First-principles data

Within PET-OMat-S (machine-learned potential), NaNi2 (space group Fd-3m) is found to have an isotropic aggregate VP of 5.223 km/s, a transverse wave speed cT in a polycrystalline solid of 2.997 km/s and a θD^el of 410.5 K.
Within SevenNet-0 (machine-learned potential), As2Os2O7 (space group Fd-3m) is found to have an isotropic aggregate VP of 6.482 km/s, a transverse wave speed cT in a polycrystalline solid of 3.195 km/s and a θD^el of 468.9 K.